Simulation summary

Mg3CdS4 (space group P-43m), Se-for-S substitution (Se_{S}), 1 of 16 replaced by HSE06 -> substitution energy E_sub 0.3 eV
(001) AgCu surface (space group Cmmm), slab thickness = 6.9 Å by r2SCAN -> surface energy per unit area 1.3 J/m²
(110) Li2CaI4 surface (space group C2/m), slab thickness = 17.3 Å by HSE12s -> E_vac − E_CBM 2.3 eV
Ni2Cu4SnSb7 (space group Pm) by r2SCAN (remark: doubtful: it includes the strain energy of another functional's geometry) -> energy of mixing ΔE_mix (reference states: NiCu2Sn4 and NiCu2Sb4, both in space group R-3m) 50.00 meV per atom